Computed values

Task: estimate the PW6B95-D3(BJ)//ωB97X-D3(BJ) result for gaseous Ni(Me-amd)(SiH3) (Me-amd: N,N'-dimethylacetamidinate) (remark: the singlet is spin-contaminated, so the true gap may be twice this).
Answer: energy of the singlet relative to the triplet 21.7 kJ/mol

Task: estimate the DD-PBE0 on HSE06 geometries result for vanadium incorporated on the Zr sublattice in monoclinic zirconia (charge 0, spin 1/2, about C1 symmetry, nucleus: Zr with 7 O at 2.04 to 2.29 Å, 3.15 Å from the atom with the most spin).
Answer: net spin on the atom (in its Voronoi cell) 0.002 electrons

Q: What does HSE give for a single Ni atom adsorbed on free-standing monolayer 2H-MoS2 under −2% biaxial strain (remark: such sites, shapes and spins missed their lab check)?
A: The height of the Ni atom above the sheet's outer atomic plane (charge 0) is 1.00 Å, the Bader charge of the Ni atom (charge 0) is 0.32 e, the net spin moment (charge -1) is 1 μB, the distance from the Ni atom to its nearest neighbour, S (charge -1) is 2.09 Å, the height of the Ni atom above the sheet's outer atomic plane (charge -1) is 1.04 Å and the Bader charge of the Ni atom (charge -1) is 0.24 e.

Q: What does r²SCAN give for Mg on Ge's site in alpha-quartz GeO2 [P3121] (net spin 4 μB at charge +2 and 3 μB at charge +1, in a metastable form at charge +1) (remark: it has rearranged away from the named sites; the same atoms are lower as another defect; the spin is unsure; one charge would lose its carrier to a band)?
A: The mass-weighted displacement ΔQ between the charge states (+2/+1) is 12.42 amu^½ Å and the largest displacement of an atom between the charge states (+2/+1) is 1.74 Å.

Q: What does r2SCAN+rVV10 give for the reaction Hf* + 4 F* + 4 SiI4(g) → Hf vacancy + HfI4(g) + 4 SiFI3(g) at a top Hf atom (originally bonded to 6 F) on amorphous HfOF2 (1.39 nm² cell) (remark: this method missed its lab check on which materials etch; one site of one small amorphous model)?
A: The overall reaction energy per atom removed is 1.97 eV.

Q: What does rev-vdW-DF2//r2SCAN+rVV10 give for the etch step (*O)2Si(OH)2 + H2O(g) → (*O)Si(OH)3 + *OH (H2O breaking the Si-O back bond, with a neighbouring group of the surface as the proton's relay; once the site has reacted with 1 H2O) on amorphous SiO2 surface bearing 1.4 free OH groups per square nanometer (Si site with initial Si-O bond lengths of 1.61, 1.63, 1.63 and 1.64 Å, cleavage of the 1.63 Å bond, 1.45 nm² surface cell) (remark: r2SCAN+rVV10 missed its lab check on barriers; a higher saddle may lie on the way; one patch of a glass that a learned potential made; one site of one small amorphous model; other bonds change too; the saddle covers only a later part of the step; the saddle covers only part of the step; the surface is metastable, as it has a lower form)?
A: The reverse barrier (from an intermediate) is 1.08 eV.

Task: estimate the r2SCAN on HSE06 geometries result for Tc on Sn's site in rutile SnO2 [P42/mnm] (charge +1, spin 1, about C2h symmetry, nucleus: Sn with 6 O at 2.06 to 2.10 Å, 3.73 Å from the atom with the most spin, mean of 2 alike).
Answer: net spin on the atom (in its Voronoi cell) 0.003 electrons

Q: What does r²SCAN give for an In atom (with a share of the trapped electrons; neighbours O at 2.12, 2.15, 2.21 and 2.33 Å; nearest metal Ga at 2.63 Å; 1.85 Å from the defect) at an O vacancy (charge 0; the missing O was bonded to 1 In and 2 Ga; nearest metals Ga at 1.4 Å, In at 1.9 Å, Ga at 2.2 Å, In at 3.6 Å and Ga at 3.7 Å) in amorphous In-Ga-O with In:Ga = 1:1 (remark: not checked against measurements; a learned potential made the glass; with the core hole its sign may differ)?
A: The initial-state In 1s binding-energy shift (relative to its element's mean in the defect-free film) is 0.01 eV and the initial-state In 1s binding-energy shift (relative to the same atom without the defect) is 0.43 eV.

Task: estimate the r2SCAN+rVV10//rev-vdW-DF2 result for the H2O(a) + I(a) → HI(a) + OH(a) step on the Si termination of HfSi(210) (axis lengths b < c < a) (remark: not checked against measurements).
Answer: reaction energy (each species adsorbed separately) 0.90 eV

Q: What does r²SCAN give for an O atom (bonded to 2 In and 1 Ga; 2.63 Å from the defect) at an O vacancy holding two H (charge 0; as two H on metals; the missing O was bonded to 3 In and 1 Zn; nearest metals In at 2.2 Å, Zn at 2.2 Å, In at 2.3 Å, In at 2.5 Å and Ga at 3.2 Å) in amorphous In-Ga-Zn oxide (In:Ga:Zn = 4:1:1) (remark: not checked against measurements; a learned potential made the glass; with the core hole its sign may differ)?
A: The initial-state O 1s binding-energy shift (relative to its element's mean in the defect-free film) is -0.52 eV and the initial-state O 1s binding-energy shift (relative to the same atom without the defect) is 0.04 eV.

Task: estimate the r²SCAN result for substitutional Tl solute at the (221)[1-10] Σ9 symmetric tilt grain boundary of fcc Au (Tl at one atom per 0.51 nm² of GB, loading along the GB normal at 0 K, no Poisson relaxation, 76-site bicrystal cell, narrowest dimension 5.8 Å, GB separation 13 Å, strain from clean bicrystal length L_0, σ > 0 in tension).
Answer: normal stress (at 0% strain) -0.8 GPa, normal stress (at 3% strain) 3.4 GPa and normal stress (at 6% strain) 6.0 GPa

Q: What does binary-encounter-Bethe (BEB) theory on G0W0 levels//ωB97X-D3(BJ) give for gaseous HfEt (name: ethylhafnium) (remark: not checked against measurements)?
A: The electron-impact ionization rate coefficient (Maxwellian electrons, kT = 2 eV) is 2.9e-15 m³/s, the electron-impact ionization rate coefficient (Maxwellian electrons, kT = 3 eV) is 1.2e-14 m³/s, the electron-impact ionization rate coefficient (Maxwellian electrons, kT = 5 eV) is 4.4e-14 m³/s and the electron-impact ionization rate coefficient (Maxwellian electrons, kT = 10 eV) is 1.4e-13 m³/s.

Q: What does RPBE on rescaled r2SCAN geometries give for the Ti_Rh-C_i pair in rhodium [Fm-3m] (108-atom host supercell) (remark: not checked against measurements; only an order of magnitude, with no vibrational entropy)?
A: The log10 of the equilibrium pairing constant (the pairs' concentration over the product of the lone atoms', all per host atom, in dilute solution at 100 °C) is 2.4 and the log10 of the equilibrium pairing constant (the pairs' concentration over the product of the lone atoms', all per host atom, in dilute solution at 400 °C) is 2.0.

Q: What does r2SCAN+rVV10 give for the band of the rock of NH2 bonded to Si (one mode per cell) at the reacting site after the step N-H* + SiMe3(NMe2) → N-SiMe3* + HNMe2 on β-Si3N4(10-10) with surface densities of 4.5 nm⁻² for NH2 and 4.5 nm⁻² for NH (1.3 nm² surface cell) (remark: such values missed their lab check in r2SCAN+rVV10; the product may have lower forms)?
A: The harmonic wavenumber is 934 cm-1 and the harmonic wavenumber with D in place of H is 743 cm-1.

Task: estimate the harmonic transition-state theory on optB88-vdW//rev-vdW-DF2 result for the reaction (Cp)* → cyclo[CCHCHCHCH]* + H* on Si-terminated PtSi(011) (axes b < a < c) precovered with 15.8 Si per nm² (supercell area of 1.58 nm²) (remark: the same calculation in rev-vdW-DF2 missed its lab check on clean surfaces' barriers; the surface itself rearranges; the layer rearranges into a higher form than its reference, and a lower one may exist; an adsorbed state may be short-lived; the search may have missed a lower arrangement of the layer).
Answer: log10 of the forward rate constant in s⁻¹ (200 °C) 1.4, log10 of the forward rate constant in s⁻¹ (300 °C) 3.8 and log10 of the forward rate constant in s⁻¹ (400 °C) 5.6

Task: estimate the r²SCAN result for a vacancy on the N sublattice paired with Mg incorporated on the B sublattice (VN–MgB) in boron nitride [F-43m] (in the q = 0 charge state) (remark: such values missed their lab check).
Answer: initial-state N 1s binding-energy shift from the perfect crystal (mean over 3 atoms 2.3 Å from the defect's centre) -1.72 eV, initial-state N 1s binding-energy shift from the perfect crystal (mean over 6 atoms 2.6 Å from the defect's centre) 0.41 eV, initial-state N 1s binding-energy shift from the perfect crystal (mean over 2 atoms 3.0 Å from the defect's centre) 0.42 eV and initial-state N 1s binding-energy shift from the perfect crystal (one atom 3.1 Å from the defect's centre) 0.42 eV

Task: estimate the r2SCAN with a full core hole result for an O atom (neighbours Ga at 1.82 Å (which has 4 O), Ga at 1.92 Å (5 O), Ga at 2.02 Å (5 O)) in amorphous In-Ga-O with In:Ga = 1:5 (pristine, quenched model 8, 1 eV broadening, energies calibrated against the measured ZnO peak) (remark: such values missed their lab check; a learned potential made the glass).
Answer: onset of the O K-edge absorption (where the cross-section reaches 0.25 Mb) 532.53 eV, centroid of the O K-edge absorption (over 528 to 548 eV) 539.05 eV, peak energy of the O K-edge absorption (1st of 3 peaks) 534.2 eV, peak energy of the O K-edge absorption (2nd of 3 peaks) 539.7 eV and peak energy of the O K-edge absorption (3rd of 3 peaks) 546.3 eV

Task: estimate the HSE06 on r2SCAN geometries result for an O atom (bonded to 2 Ga and 1 Zn at 1.80 to 1.98 Å) in amorphous Ga-Zn-O with Ga:Zn = 5:1 (quenched structure 5, no defects) (remark: such values missed their lab check; a learned potential made the glass).
Answer: quadrupole coupling C_Q of ¹⁷O -5.48 MHz

Q: What does DD-r2SCAN give for Ti incorporated on the Hf sublattice paired with Ba incorporated on the Hf sublattice (TiHf–BaHf) in baddeleyite-type hafnium oxide (lowest-energy configuration for each charge state) (remark: not checked against measurements)?
A: The relaxation volume (charge -3, Fermi level at the valence band top) is 22.8 Å³ and the relaxation volume (charge -3, Fermi level at the conduction band bottom) is 19.0 Å³.

Task: estimate the r²SCAN result for an O atom (bonded to 1 In and 3 Zn; 2.85 Å from the defect) at an O vacancy (charge 0; the missing O was bonded to 4 Zn; nearest metals Zn at 1.7 Å, Zn at 1.8 Å, Zn at 1.9 Å, Zn at 2.1 Å and Zn at 3.2 Å) in amorphous In-Zn-O with In:Zn = 1:5 (remark: such values missed their lab check; a learned potential made the glass; it may ionize in a larger cell).
Answer: quadrupole coupling C_Q of ¹⁷O -2.07 MHz and field-gradient asymmetry η 0.57

Q: What does r2SCAN molecular dynamics give for a recoil event initiated on the gallium sublattice of gallium antimonide [F-43m] (PKA bonded to 4 Sb, 144-atom supercell, T = 0 K, recoil about 3° off [110] and 38° from the direction to a bonded neighbor, impact parameter 0.2 Å with the Ga atom 4.3 Å ahead)?
A: The greatest kinetic energy of any other atom (after a recoil of 6.91 eV) is 1.4 eV, the greatest kinetic energy of any other atom (after a recoil of 7.57 eV) is 1.5 eV and the greatest kinetic energy of any other atom (after a recoil of 8.29 eV) is 1.6 eV.

Task: estimate the optB88-vdW//rev-vdW-DF2 result for the reaction Hf(NH2)CpCl* → HfCpCl* + NH2* on Hf/N-terminated HfN(100) (remark: this method puts whole depositions too far uphill).
Answer: reaction energy (each species adsorbed separately) 0.55 eV

Q: What does GGA-PBEsol give for the band of the Ru-O stretch of O bonded to three Ru and Ti (the higher in wavenumber of 2 such; one mode per cell) at the reacting site after the step Ti(NMe2)4 → Ti(NMe2)3* + NMe2* on Ru(0001), with a quarter layer of O in hcp hollows (2×2) (1.0 nm² surface cell) (remark: the product may have lower forms)?
A: The mean length of the stretching bonds is 2.037 Å.

Q: What does LAK on r2SCAN geometries give for a Ga atom (bonded to 4 O; 3.19 Å from the defect) at interstitial H (charge -1; as H on metal; nearest metals Ga at 1.6 Å, Zn at 2.6 Å, Ga at 2.8 Å, Zn at 2.9 Å and In at 3.0 Å) in amorphous In-Ga-Zn-O (In:Ga:Zn = 1:2:1) (remark: such values missed their lab check; a learned potential made the glass; usually not the lowest form at this charge; includes a lasting rearrangement of the glass)?
A: The quadrupole coupling C_Q of ⁷¹Ga is 26.6 MHz.